aqueous [Cd(H2PO4)2(H2O)4] complex, octahedral, singlet, ligand bound by 2 phosphoryl O, protonated at phosphoryl O ×4; ligand, in any protonation state: phosphate; ωB97M-V/SMD//B3LYP-D4 with 12 explicit outer waters; total IAO charge on the outer water molecules: 0.15 e
aqueous [Ta(C5H8NO4)(OH)4(H2O)], octahedral, singlet, ligand bound by 1 carboxyl O, protonated at amine N; ligand, in any protonation state: L-glutamate; ωB97M-V/SMD//B3LYP-D4 with 12 explicit outer waters; total IAO charge on the outer water molecules: 0.07 e
aqueous species CrBr(H2O)5²⁺, geometry: octahedral, multiplicity: 4; ωB97M-V/SMD//B3LYP-D4 with 12 explicit outer waters; total IAO charge on the outer water molecules: 0.81 e
aqueous [Ru(NH3)5(H2O)2]⁴⁺, capped trigonal prismatic, singlet; ωB97M-V/SMD//B3LYP-D4 with 12 explicit outer waters; total IAO charge on the outer water molecules: 0.73 e
[WOF3(OH)(H2O)]⁻(aq), geometry: octahedral, multiplicity: 2; ωB97M-V/SMD//B3LYP-D4 with 12 explicit outer waters; total IAO charge on the outer water molecules: -0.09 e
[Sr(C4H5O6)(H2O)7]⁺ cation in water, dodecahedral, singlet, ligand bound by 1 carboxyl O, protonated at alcohol O ×2 and carboxyl O; ligand, in any protonation state: L-tartrate; ωB97M-V/SMD//B3LYP-D4 with 12 explicit outer waters; total IAO charge on the outer water molecules: 0.20 e
Ru(C10H12N2O8)(H2O)²⁻ (aq), octahedral, singlet, ligand bound by 2 amine N and 3 carboxyl O; ligand, in any protonation state: ethylenediaminetetraacetate; ωB97M-V/SMD//B3LYP-D4 with 12 explicit outer waters; total IAO charge on the outer water molecules: -0.59 e
[Zn(CH2N5)2(OH)(H2O)]⁻(aq), tetrahedral, singlet, ligand bound by 2 ring N; ligand, in any protonation state: 5-aminotetrazolate; ωB97M-V/SMD//B3LYP-D4 with 12 explicit outer waters; total IAO charge on the outer water molecules: -0.43 e
[FeI(H2O)5]⁺ cation in water, six-coordinate octahedral, quintet spin state; ωB97M-V/SMD//B3LYP-D4 with 12 explicit outer waters; total IAO charge on the outer water molecules: 0.36 e